r²SCAN predicts that Ru3Cu4Al3 (Pm) has a lattice constant a of 4.898 Å, a lattice constant b of 4.152 Å, a lattice constant c of 6.517 Å and a β of the conventional cell of 104.2 °.

GGA-PBEsol gives YSc2In2N5 (I4mm) a lattice constant a of 3.278 Å and a lattice constant c of 23.17 Å.

PBE+D3(BJ) gives TiMo3S8 (P-6m2) a lattice constant a of 3.181 Å and a lattice constant c of 23.91 Å.

GGA-PBE predicts that the point defect Sn(Al) in MgAl (R-3m) (1 out of 16) has a lattice constant a of 3.078 Å, a lattice constant c of 14.51 Å, a mean distance from the doped site to its 12 nearest neighbours of 3.114 Å and a change in volume per atom of 1.609 %.

GGA-PBE gives Sc6In2CN (Fm-3m) a lattice constant a of 9.020 Å.

r²SCAN predicts that the point defect O(N) (site 2 of 6) in HfTi4VN6 (P3m1) (doped with 4.17% oxygen) has a lattice constant a of 3.028 Å, a lattice constant c of 14.75 Å and a change in volume per atom of 0.319 %.

GGA-PBE gives wüstite (iron(II) oxide) a lattice constant a of 4.309 Å, a density of 5.963 g/cm³, a mean distance to the nearest neighbour of 2.155 Å and a mean distance from Fe to its 6 nearest neighbours of 2.155 Å. When it is measured, a = 4.311 Å (NaCl type, on Fe boundary) and the density is 5.7 g/cm³ (wüstite, NaCl type, iron-deficient Fe1-xO).

rev-vdW-DF2 gives the point defect Bi(Mo) (next to 6 Te) in ordered MoSe0.5Te1.5 (P3m1) (1-in-8 doping, with -2.25% equibiaxial strain parallel to (0001)) a lattice constant a of 3.362 Å, a lattice constant c of 14.90 Å, a mean distance from the doped site to its 6 nearest neighbours of 3.108 Å and a change in volume per atom of 6.093 %.